According to transition-state theory on HSE06-D3(BJ)//r2SCAN+rVV10, the reaction O-H* + HfCpCl3 → O-HfCl3* + CpH (HfCpCl3 = trichloro(cyclopentadienyl)hafnium) at a full inhibitor layer of (dimethylamino)trimethylsilane (bound by SiMe3(NMe2) + H* → SiC3H9* + C2H7N; 2.8 per nm²) on OH-terminated amorphous SiO2 (4.1 OH nm⁻²) (supercell area 1.45 nm², p_gas = 10 Pa) (remark: not checked against measurements; a higher saddle may lie on the way; one patch of a glass that a learned potential made; the slab has a lower form; with estimated vibrations) has a log10 of the net rate per site in s⁻¹, ignoring competing reactions (150 °C) of -30.9, a log10 of the net rate per site in s⁻¹, ignoring competing reactions (250 °C) of -25.5 and a log10 of the net rate per site in s⁻¹, ignoring competing reactions (350 °C) of -21.8.